Calculations on neutral aluminum on the arsenic site (AlAs) (next to 1 Al and 3 In) in ordered In0.4Ga0.4Al0.2As (space group R3m, #160) (relative to the pure elements, supercell of 40 atoms) with revPBE (remark: doubtful: it includes the strain energy of another functional's geometry) yield a defect formation energy of 2.3 eV.

With PBE+D3, we obtain for a neutral As-on-Sb antisite in CuPt-ordered Ga2AsSb (space group R3m) (28-atom cell, from the pure elements) (remark: doubtful: it includes the strain energy of another functional's geometry) a defect formation energy of -0.6 eV.

Calculations on a neutral H interstitial in Sr3Ir2O7 (space group Ccce) (48-atom cell, from the pure elements) with DFT (r2SCAN) yield a defect formation energy of 0.2 eV.

With PET-OMat-S (machine-learned potential), we obtain for a neutral Ca vacancy (next to 2 C, 6 Ca and 12 Si) in Ca2Si3C (space group R32) (24-atom cell, from the pure elements) a defect formation energy of 2.2 eV.